DFT results

r²SCAN predicts that a neutral Zn-on-Tl antisite in TlZnCl3 [Cc] (30-atom cell) has a total magnetization of the cell of 1 μB and a largest local spin magnetic moment μ$_{spin}$ of 0.367 μB.